formula  symmetry  case  functional  remark  result
fluorinated monoclinic HfO2(-111), with 18.3 F per nm²  -  surface F atom (bonded to Hf; 0.5 Å below the adsorbate-free surface's top heavy atom) beside intact adsorbed ZnEt2, coverage 0.76 per nm²  r2SCAN on r2SCAN+rVV10 geometries  the surface is metastable, as it has a lower form; a bond of the surface opens  Bader charge of F (ground state) -0.68 e; Bader charge of F (with the core hole, counting its charge) 0.05 e
bare h-La<sub>2</sub>O<sub>3</sub>(0001)  -  F atom (bonded to Mo, and to 2 La of the surface; one of 2 alike) of intact adsorbed MoF6, surface coverage 0.83 nm⁻²  r2SCAN on r2SCAN+rVV10 geometries  partly dissociated, with a bond stretched by over 18%; at best metastable, as a reacted form is lower; a bond of the surface opens; a little less sure, as it converged slowly  Bader charge of F (with the core hole, counting its charge) -0.04 e; adsorbate's gain of Bader electrons with the core hole (which overstates the charge transfer) 0.18
W(110) with one threefold-site O atom per two top-layer W atoms (2×1 periodicity)  -  F atom (in F5Mo; bonded to Mo; F-Mo 1.82 Å) of reacted MoF6 (split into F5Mo (on O and W) and F (on W)), surface coverage 0.88 nm⁻²  r2SCAN on r2SCAN+rVV10 geometries  other products may be lower  Bader charge of F (ground state) -0.55 e; Bader charge of F (with the core hole, counting its charge) 0.03 e; adsorbate's gain of Bader electrons with the core hole (which overstates the charge transfer) 0.82
orthorhombic disilicon dinitride oxide (Si<sub>2</sub>N<sub>2</sub>O)  Cmc2<sub>1</sub>  F<sub>O</sub>–Al<sub>Si</sub> center, charge 0, atom: F with 1 Si at 1.70 Å and 1 Al at 1.83 Å, part of the defect  DFT (r2SCAN)  -  Bader charge of F (ground state) -0.91 e
bare (110) face of GaAs  -  F atom (bonded to Ga of the surface) of the adsorbed product of the step WF6 → WF5* + F*, surface coverage 0.74 nm⁻²  r2SCAN on r2SCAN+rVV10 geometries  the product may have lower forms  Bader charge of F (ground state) -0.73 e
antiferrodistortive strontium titanium oxide  -  v<sub>Ti</sub>–F<sub>O</sub> center, charge -3, on the O site with 2 Ti at 1.96 Å and 4 Sr at 2.67 to 2.85 Å, atom: F with 1 Ti at 2.03 Å and 4 Sr at 2.54 to 2.79 Å, part of the defect  DFT (r2SCAN)  -  Bader charge of F (ground state) -0.82 e
hexagonal titanium aluminum carbide (Ti<sub>2</sub>AlC)  P6<sub>3</sub>/mmc  bound F–vacancy pair, with the vacancy on the Ti site,, F with 3 Ti neighbors, one Al vacates its site to form the antisite Al_Ti  DFT (r2SCAN)  -  Bader charge of F -0.84 e; Bader volume of F 12.4 Å³
amorphous InGaZnO4 with 6.9 OH per nm²  -  F atom (in F4Mo; bonded to Mo; accepting an H bond from O; one of 2 alike) of the adsorbed product of the step O-H* + O-MoF5* → (O)2MoF4* + HF (earlier: MoF6 binds at O-H and loses F as HF), coverage 0.86 per nm²  r2SCAN on r2SCAN+rVV10 geometries  one small patch, and a learned potential made the glass; the surface is metastable, as it has a lower form; the product may have lower forms  Bader charge of F (ground state) -0.67 e; range of the initial-state F 1s shifts over the like atoms (highest less lowest) 0.56 eV
bare (10-10) face of GaN  -  F atom (bonded to W; F-W 1.95 Å; one of 2 alike) of intact adsorbed WF6, surface coverage 1.01 nm⁻²  r2SCAN on r2SCAN+rVV10 geometries  partly dissociated, with a bond stretched by over 18%; less sure, as electrons probably drifted into a level that the hole pulls down  Bader charge of F (with the core hole, counting its charge) -0.01 e; adsorbate's gain of Bader electrons with the core hole (which overstates the charge transfer) 0.26
bare TiN(100)  -  F atom (bonded to C) of intact adsorbed CF, coverage 0.86 per nm²  r2SCAN on r2SCAN+rVV10 geometries  at best metastable, as a reacted form is lower  Bader charge of F (ground state) -0.70 e; Bader charge of F (with the core hole, counting its charge) -0.03 e; adsorbate's gain of Bader electrons with the core hole (which overstates the charge transfer) 0.67
clean m-ZrO<sub>2</sub>(-111)  -  F atom (in F3S; bonded to S) of reacted SF4 (split into F3S (on O and Zr) and F (on Zr)), surface coverage 0.75 nm⁻²  r2SCAN on r2SCAN+rVV10 geometries  other products may be lower  Bader charge of F (ground state) -0.66 e; Bader charge of F (with the core hole, counting its charge) 0.04 e; adsorbate's gain of Bader electrons with the core hole (which overstates the charge transfer) 0.37
RuO2  P42/mnm  F trapped at a vacancy of Ru, F next to 2 Ru and 2 O, host O displaced off the lattice sites  DFT (r2SCAN)  run without spin, though r2SCAN would give the crystal moments  Bader charge of F -0.63 e; Bader volume of F 11.7 Å³